First-principles data

crystal, symmetry, method, ΔE_f [eV atom⁻¹]
MoPtNi2, No. 119, RPA@r2SCAN, -0.18